First-principles data

formula & space group & method & real permittivity ε′ at 633 nm & imaginary relative permittivity (2nk) at 633 nm \\
\hline
zirconium carbosulfide & R3m & r2SCAN & 2.5 & 13 \\
Cu2 In1 Sr5 & I4/mcm & r2SCAN & -6.8 & 11 \\